Relaxed structures from a DFT study of interstitial Zn at the 90° Shockley partial in Si (Fd-3m)

They can include metastable forms and reference structures, such as a clean host or a free molecule. Learned potentials proposed many of the starting structures, and made any amorphous part.

The defect in the dipole's cell (Si576Zn, charge +2), relaxed in r2SCAN:
577
Lattice="18.8433 -18.9121 -0.0004 21.0148 18.9121 -0.0003 0 0 15.3992" pbc="T T T"
Si 16.452 -12.996 0.034
Si 23.09 -12.981 0.04
Si 18.669 -12.206 0.031
Si 25.265 -12.14 0.037
Si 11.929 -9.849 0.023
Si 7.476 -6.649 0.043
Si 9.708 -5.787 0.039
Si 30.686 3.451 0.026
Si 30.7 5.849 0.019
Si 32.943 6.662 0.029
Si 26.252 9.066 -0.001
Si 28.49 9.867 0.026
Si 15.188 12.155 0.042
Si 21.766 12.202 0.025
Si 17.38 12.938 0.007
Si 23.977 12.997 0.037
Si 17.313 15.272 0.024
Si 21.011 -16.148 0.084
Si 16.554 -15.355 0.072
Si 9.698 -3.371 0.06
Si 31.971 -2.858 0.128
Si 5.076 -2.746 0.095
Si 38.087 -0.41 0.091
Si 35.881 0.399 0.062
Si 35.359 2.73 0.077
Si 8.643 2.898 0.124
Si 4.345 3.576 0.091
Si 23.882 15.356 0.072
Si 19.469 16.138 0.058
Si 4.744 -0.391 0.245
Si 2.489 0.406 0.165
Si 9.089 0.62 0.524
Si 32.629 -0.601 0.734
Si 11.358 0.627 1.421
Si 15.74 -0.4 1.693
Si 24.658 0.409 1.742
Si 19.89 -3.554 1.836
Si 13.149 -3.476 1.82
Si 15.448 -2.745 1.82
Si 22.126 -2.746 1.837
Si 22.397 -0.397 1.77
Si 28.921 -0.427 1.8
Si 18.001 0.39 1.761
Si 18.278 2.739 1.821
Si 24.953 2.755 1.839
Si 11.772 2.909 1.782
Si 20.513 3.544 1.837
Si 13.986 3.593 1.805
Si 14.05 5.932 1.847
Si 15.274 -12.261 1.948
Si 15.27 -9.875 1.919
Si 21.951 -9.841 1.918
Si 28.521 -9.795 1.874
Si 17.507 -9.08 1.912
Si 10.812 -9.026 1.949
Si 24.15 -9.027 1.914
Si 30.743 -6.783 1.88
Si 17.548 -6.711 1.875
Si 24.176 -6.68 1.881
Si 13.085 -5.857 1.874
Si 19.782 -5.916 1.872
Si 26.388 -5.897 1.872
Si 26.467 -3.551 1.856
Si 28.686 -2.798 1.892
Si 34.783 -0.594 1.854
Si 27.245 3.499 1.854
Si 20.627 5.902 1.872
Si 27.325 5.879 1.888
Si 16.257 6.694 1.87
Si 22.857 6.699 1.883
Si 9.684 6.8 1.862
Si 16.286 9.037 1.911
Si 22.899 9.061 1.916
Si 11.904 9.809 1.869
Si 18.485 9.834 1.915
Si 25.128 9.851 1.928
Si 17.694 -16.15 1.998
Si 19.892 -15.351 2.001
Si 19.785 -12.995 1.96
Si 21.985 -12.196 1.958
Si 10.828 -6.621 1.952
Si 32.93 -6.011 1.984
Si 6.322 -5.883 1.974
Si 6.25 -3.512 2.008
Si 35.093 -2.901 1.967
Si 8.471 -2.648 2.021
Si 31.723 2.671 2.017
Si 5.437 2.769 2.027
Si 34.07 3.399 1.978
Si 7.566 3.662 2.036
Si 34.047 5.815 1.954
Si 7.506 5.994 1.967
Si 29.582 6.645 1.955
Si 29.604 9.046 1.952
Si 18.46 12.184 1.951
Si 25.111 12.22 1.958
Si 20.654 12.987 1.956
Si 20.554 15.341 1.992
Si 22.746 16.148 2.005
Si 32.908 -3.684 2.101
Si 1.422 -0.405 2.087
Si 39.027 0.403 2.065
Si 5.808 0.423 2.194
Si 31.136 0.364 2.274
Si 8.088 -0.311 2.383
Si 12.374 -0.306 3.415
Si 14.667 0.402 3.594
Si 12.028 -2.648 3.737
Si 19.075 -0.408 3.693
Si 25.591 -0.398 3.714
Si 21.328 0.404 3.707
Si 27.795 0.401 3.675
Si 14.992 2.745 3.722
Si 10.771 3.758 3.733
Si 18.626 -9.859 3.84
Si 25.223 -9.826 3.843
Si 14.163 -9.059 3.839
Si 20.843 -9.062 3.836
Si 27.421 -9.052 3.801
Si 14.195 -6.676 3.802
Si 20.874 -6.704 3.801
Si 27.423 -6.733 3.795
Si 29.642 -6.059 3.794
Si 16.449 -5.911 3.794
Si 23.088 -5.899 3.8
Si 29.659 -3.754 3.797
Si 16.548 -3.547 3.752
Si 23.182 -3.545 3.768
Si 18.809 -2.759 3.758
Si 25.399 -2.752 3.768
Si 28.311 2.716 3.821
Si 21.596 2.754 3.76
Si 17.215 3.532 3.75
Si 23.852 3.551 3.772
Si 17.321 5.888 3.791
Si 23.962 5.913 3.805
Si 10.776 6.064 3.775
Si 12.995 6.739 3.775
Si 19.536 6.688 3.801
Si 26.213 6.686 3.82
Si 19.576 9.044 3.837
Si 12.999 9.06 3.799
Si 26.253 9.065 3.849
Si 15.201 9.817 3.843
Si 21.788 9.844 3.846
Si 21.005 -16.155 3.933
Si 16.515 -15.38 3.901
Si 16.43 -13.016 3.876
Si 23.08 -12.993 3.889
Si 18.651 -12.221 3.874
Si 25.253 -12.16 3.886
Si 11.925 -9.86 3.868
Si 7.478 -6.651 3.893
Si 9.709 -5.788 3.889
Si 9.7 -3.372 3.909
Si 5.075 -2.748 3.945
Si 37.854 -0.42 3.933
Si 35.518 0.35 3.925
Si 35.3 2.719 3.898
Si 4.338 3.567 3.94
Si 30.683 5.835 3.912
Si 32.932 6.647 3.882
Si 28.491 9.864 3.879
Si 15.181 12.148 3.904
Si 21.763 12.203 3.879
Si 17.358 12.962 3.887
Si 23.976 12.996 3.888
Si 17.275 15.305 3.948
Si 23.88 15.355 3.924
Si 19.434 16.151 3.915
Si 31.775 -2.866 4.003
Si 2.487 0.402 4.015
Si 8.645 2.898 3.973
Si 30.642 3.436 3.96
Si 4.744 -0.393 4.094
Si 31.177 -0.621 4.435
Si 9.094 0.62 4.372
Si 11.361 0.627 5.27
Si 28.963 -0.651 5.383
Si 15.742 -0.4 5.544
Si 18.004 0.388 5.615
Si 24.579 0.424 5.647
Si 11.772 2.91 5.632
Si 28.518 -9.799 5.723
Si 30.737 -6.792 5.729
Si 17.554 -6.7 5.725
Si 24.148 -6.712 5.73
Si 13.087 -5.859 5.723
Si 19.787 -5.91 5.723
Si 26.352 -5.949 5.715
Si 19.89 -3.551 5.69
Si 26.397 -3.618 5.694
Si 13.15 -3.477 5.67
Si 28.602 -2.936 5.686
Si 15.45 -2.746 5.671
Si 22.123 -2.744 5.692
Si 22.351 -0.391 5.657
Si 18.279 2.737 5.673
Si 24.929 2.765 5.71
Si 20.513 3.542 5.69
Si 27.214 3.531 5.741
Si 13.986 3.594 5.655
Si 14.049 5.933 5.696
Si 20.628 5.9 5.722
Si 16.256 6.693 5.721
Si 22.857 6.698 5.735
Si 9.684 6.797 5.713
Si 11.902 9.805 5.725
Si 17.668 -16.156 5.832
Si 19.872 -15.361 5.842
Si 13.082 -13.023 5.809
Si 19.771 -13.006 5.805
Si 15.309 -12.218 5.798
Si 21.971 -12.21 5.805
Si 21.935 -9.857 5.767
Si 15.289 -9.847 5.768
Si 17.521 -9.064 5.761
Si 24.132 -9.052 5.762
Si 10.814 -9.029 5.798
Si 10.83 -6.623 5.801
Si 32.914 -5.986 5.821
Si 6.324 -5.885 5.823
Si 34.162 3.516 5.833
Si 27.313 5.899 5.758
Si 7.505 5.992 5.817
Si 29.573 6.655 5.827
Si 16.284 9.035 5.763
Si 22.9 9.06 5.766
Si 29.603 9.052 5.812
Si 18.482 9.833 5.766
Si 25.129 9.85 5.778
Si 18.455 12.183 5.806
Si 25.113 12.219 5.807
Si 20.645 12.996 5.804
Si 20.542 15.354 5.841
Si 22.737 16.15 5.848
Si 32.859 -3.653 5.902
Si 6.253 -3.513 5.856
Si 34.988 -2.775 5.854
Si 8.473 -2.649 5.869
Si 1.375 -0.408 5.902
Si 38.953 0.392 5.866
Si 31.931 2.682 5.874
Si 5.438 2.768 5.874
Si 7.566 3.661 5.885
Si 34.565 -0.436 5.952
Si 5.815 0.423 6.038
Si 8.092 -0.311 6.231
Si 32.295 0.347 6.217
Si 12.376 -0.306 7.266
Si 28.003 0.326 7.354
Si 14.669 0.403 7.445
Si 25.72 -0.402 7.499
Si 27.423 -6.736 7.641
Si 29.642 -6.056 7.644
Si 16.452 -5.908 7.645
Si 29.647 -3.751 7.623
Si 16.548 -3.545 7.605
Si 23.19 -3.539 7.62
Si 18.808 -2.758 7.612
Si 25.409 -2.747 7.608
Si 12.029 -2.648 7.586
Si 19.059 -0.406 7.561
Si 21.303 0.407 7.584
Si 14.991 2.748 7.573
Si 28.38 2.67 7.618
Si 21.588 2.756 7.62
Si 17.214 3.53 7.601
Si 23.841 3.56 7.636
Si 10.771 3.758 7.583
Si 17.321 5.885 7.64
Si 10.777 6.063 7.626
Si 12.996 6.738 7.627
Si 16.451 -12.994 7.728
Si 23.077 -12.995 7.736
Si 18.666 -12.207 7.726
Si 25.251 -12.162 7.734
Si 11.929 -9.85 7.721
Si 18.634 -9.848 7.691
Si 25.221 -9.829 7.691
Si 14.168 -9.053 7.69
Si 20.849 -9.056 7.688
Si 27.419 -9.055 7.651
Si 14.198 -6.672 7.653
Si 20.879 -6.698 7.653
Si 7.479 -6.647 7.746
Si 23.093 -5.895 7.651
Si 9.711 -5.788 7.738
Si 30.71 5.807 7.748
Si 23.958 5.919 7.663
Si 19.536 6.685 7.651
Si 26.207 6.7 7.682
Si 32.945 6.662 7.734
Si 19.577 9.041 7.684
Si 13.001 9.058 7.651
Si 26.251 9.074 7.706
Si 15.198 9.83 7.688
Si 21.788 9.845 7.692
Si 28.491 9.869 7.735
Si 15.173 12.165 7.736
Si 21.764 12.205 7.722
Si 17.349 12.988 7.725
Si 23.976 12.998 7.733
Si 20.999 -16.155 7.772
Si 16.549 -15.354 7.759
Si 9.702 -3.372 7.758
Si 31.774 -2.879 7.836
Si 5.075 -2.746 7.787
Si 37.936 -0.402 7.823
Si 2.471 0.4 7.832
Si 35.674 0.4 7.837
Si 35.349 2.757 7.765
Si 8.645 2.898 7.823
Si 30.713 3.39 7.775
Si 4.334 3.565 7.784
Si 17.254 15.341 7.766
Si 23.881 15.358 7.766
Si 19.427 16.155 7.77
Si 4.734 -0.392 7.924
Si 31.332 -0.599 8.245
Si 9.096 0.621 8.22
Si 11.361 0.628 9.119
Si 29.073 -0.614 9.177
Si 15.736 -0.4 9.401
Si 24.671 0.409 9.447
Si 26.433 -3.59 9.534
Si 13.149 -3.476 9.521
Si 19.897 -3.547 9.542
Si 28.646 -2.895 9.523
Si 15.448 -2.746 9.523
Si 22.133 -2.74 9.541
Si 22.409 -0.392 9.488
Si 17.995 0.39 9.477
Si 18.273 2.738 9.527
Si 24.963 2.755 9.544
Si 11.771 2.911 9.483
Si 20.506 3.544 9.545
Si 27.261 3.499 9.547
Si 13.985 3.597 9.507
Si 15.321 -12.208 9.65
Si 15.295 -9.838 9.619
Si 21.946 -9.846 9.617
Si 28.52 -9.799 9.573
Si 17.527 -9.057 9.612
Si 10.816 -9.025 9.649
Si 24.143 -9.04 9.612
Si 30.743 -6.789 9.575
Si 17.559 -6.695 9.576
Si 24.164 -6.697 9.579
Si 13.087 -5.856 9.574
Si 19.793 -5.905 9.575
Si 26.371 -5.927 9.562
Si 14.047 5.937 9.55
Si 20.625 5.9 9.573
Si 27.333 5.878 9.591
Si 16.256 6.695 9.567
Si 22.852 6.702 9.587
Si 9.683 6.797 9.563
Si 16.285 9.038 9.604
Si 22.898 9.064 9.616
Si 11.903 9.807 9.575
Si 18.483 9.838 9.608
Si 25.126 9.857 9.63
Si 18.458 12.19 9.636
Si 20.652 12.993 9.649
Si 17.7 -16.142 9.687
Si 19.896 -15.348 9.694
Si 13.093 -13.011 9.661
Si 19.787 -12.993 9.656
Si 21.984 -12.199 9.656
Si 10.83 -6.62 9.652
Si 32.922 -5.985 9.669
Si 6.322 -5.877 9.67
Si 32.872 -3.652 9.736
Si 6.252 -3.508 9.702
Si 35.005 -2.771 9.7
Si 8.473 -2.647 9.717
Si 39.052 0.413 9.719
Si 31.967 2.666 9.725
Si 5.433 2.769 9.721
Si 34.186 3.531 9.687
Si 7.562 3.661 9.733
Si 7.504 5.992 9.666
Si 29.593 6.636 9.662
Si 29.61 9.042 9.657
Si 25.112 12.225 9.656
Si 20.558 15.348 9.678
Si 22.75 16.15 9.695
Si 1.435 -0.402 9.758
Si 34.65 -0.422 9.804
Si 5.808 0.422 9.875
Si 8.088 -0.31 10.073
Si 32.384 0.335 10.084
Si 12.368 -0.306 11.117
Si 28.052 0.371 11.147
Si 25.768 -0.396 11.342
Si 14.659 0.402 11.297
Si 12.026 -2.648 11.437
Si 19.086 -0.405 11.404
Si 21.345 0.403 11.42
Si 14.989 2.746 11.423
Si 10.768 3.76 11.434
Si 18.642 -9.84 11.542
Si 25.228 -9.822 11.542
Si 14.172 -9.048 11.541
Si 20.858 -9.048 11.538
Si 27.426 -9.046 11.501
Si 14.2 -6.668 11.504
Si 20.889 -6.691 11.504
Si 27.433 -6.725 11.489
Si 29.653 -6.046 11.492
Si 16.454 -5.905 11.496
Si 23.105 -5.887 11.5
Si 29.671 -3.739 11.465
Si 16.552 -3.542 11.455
Si 23.208 -3.531 11.468
Si 18.814 -2.755 11.461
Si 25.434 -2.739 11.451
Si 28.406 2.699 11.467
Si 21.6 2.755 11.463
Si 17.209 3.535 11.452
Si 23.857 3.549 11.469
Si 17.318 5.891 11.49
Si 23.963 5.912 11.505
Si 10.775 6.067 11.478
Si 12.993 6.747 11.481
Si 19.534 6.686 11.498
Si 26.213 6.687 11.515
Si 19.578 9.04 11.526
Si 13 9.071 11.506
Si 26.253 9.067 11.548
Si 15.205 9.822 11.534
Si 21.788 9.845 11.542
Si 21.008 -16.149 11.629
Si 16.573 -15.341 11.61
Si 16.464 -12.983 11.579
Si 23.083 -12.989 11.588
Si 18.679 -12.199 11.577
Si 25.256 -12.156 11.586
Si 11.933 -9.845 11.573
Si 7.476 -6.645 11.59
Si 9.708 -5.786 11.588
Si 9.698 -3.37 11.609
Si 5.08 -2.745 11.639
Si 35.803 0.422 11.632
Si 35.38 2.767 11.61
Si 30.745 3.389 11.621
Si 4.341 3.57 11.639
Si 30.724 5.809 11.597
Si 32.956 6.669 11.585
Si 28.49 9.872 11.573
Si 15.191 12.153 11.573
Si 21.767 12.203 11.569
Si 17.367 12.975 11.566
Si 23.978 12.999 11.584
Si 17.29 15.324 11.591
Si 23.887 15.357 11.615
Si 19.458 16.15 11.608
Si 31.807 -2.891 11.69
Si 38.029 -0.401 11.651
Si 2.511 0.409 11.688
Si 8.641 2.9 11.672
Si 4.758 -0.389 11.78
Si 31.424 -0.609 12.138
Si 9.084 0.621 12.071
Si 29.084 -0.63 12.976
Si 11.352 0.627 12.97
Si 15.739 -0.4 13.244
Si 22.435 -0.391 13.34
Si 18 0.39 13.313
Si 24.711 0.408 13.299
Si 11.768 2.909 13.332
Si 28.524 -9.786 13.426
Si 30.749 -6.756 13.435
Si 17.562 -6.692 13.426
Si 24.17 -6.693 13.431
Si 13.086 -5.857 13.424
Si 19.796 -5.903 13.424
Si 26.38 -5.925 13.412
Si 26.433 -3.59 13.388
Si 13.148 -3.476 13.371
Si 19.904 -3.544 13.389
Si 28.653 -2.901 13.37
Si 15.447 -2.745 13.371
Si 22.144 -2.738 13.389
Si 18.278 2.739 13.372
Si 24.961 2.758 13.389
Si 20.513 3.545 13.388
Si 27.248 3.507 13.385
Si 13.983 3.593 13.355
Si 14.048 5.932 13.396
Si 20.626 5.903 13.421
Si 27.327 5.885 13.436
Si 16.254 6.696 13.419
Si 22.857 6.699 13.431
Si 9.686 6.807 13.415
Si 11.904 9.83 13.434
Si 17.7 -16.143 13.546
Si 13.105 -13.004 13.512
Si 19.788 -12.991 13.51
Si 15.33 -12.203 13.501
Si 21.986 -12.196 13.508
Si 15.299 -9.835 13.47
Si 21.95 -9.843 13.469
Si 17.53 -9.054 13.463
Si 10.814 -9.023 13.498
Si 24.148 -9.036 13.463
Si 10.829 -6.619 13.502
Si 32.95 -6.011 13.512
Si 6.322 -5.882 13.521
Si 35.063 -2.799 13.524
Si 34.216 3.538 13.537
Si 7.508 5.999 13.518
Si 29.581 6.66 13.49
Si 16.285 9.039 13.457
Si 22.899 9.061 13.464
Si 29.604 9.057 13.496
Si 18.488 9.824 13.454
Si 25.128 9.851 13.476
Si 18.47 12.169 13.477
Si 25.112 12.221 13.506
Si 20.659 12.987 13.499
Si 20.569 15.341 13.526
Si 22.758 16.149 13.545
Si 19.897 -15.346 13.551
Si 32.931 -3.687 13.56
Si 6.25 -3.51 13.556
Si 8.47 -2.647 13.57
Si 1.467 -0.4 13.607
Si 34.84 -0.434 13.564
Si 39.097 0.419 13.562
Si 31.999 2.689 13.585
Si 5.438 2.772 13.575
Si 7.566 3.666 13.586
Si 5.807 0.425 13.741
Si 8.086 -0.31 13.932
Si 32.634 0.39 13.904
Zn 30.453 -0.756 15.024
Si 12.37 -0.306 14.965
Si 14.663 0.402 15.143
Si 28.082 0.361 15.104
Si 19.076 -0.406 15.243
Si 25.768 -0.426 15.214
Si 27.464 -6.672 15.347
Si 16.451 -5.908 15.345
Si 16.549 -3.545 15.302
Si 23.202 -3.538 15.32
Si 18.81 -2.756 15.306
Si 25.433 -2.759 15.316
Si 12.026 -2.648 15.287
Si 21.331 0.406 15.252
Si 14.991 2.746 15.271
Si 28.384 2.717 15.302
Si 21.598 2.756 15.309
Si 17.213 3.533 15.299
Si 23.856 3.552 15.317
Si 10.769 3.758 15.283
Si 17.321 5.889 15.339
Si 10.777 6.063 15.326
Si 12.996 6.738 15.326
Si 19.536 6.689 15.35
Si 13.004 9.059 15.349
Si 18.636 -9.847 15.393
Si 25.244 -9.798 15.393
Si 14.167 -9.054 15.391
Si 20.853 -9.053 15.389
Si 27.448 -9.009 15.354
Si 14.197 -6.672 15.354
Si 20.884 -6.695 15.354
Si 29.693 -5.957 15.357
Si 23.102 -5.892 15.351
Si 29.718 -3.601 15.364
Si 23.962 5.914 15.353
Si 26.213 6.687 15.366
Si 19.576 9.045 15.383
Si 15.204 9.822 15.391
Si 21.789 9.843 15.393
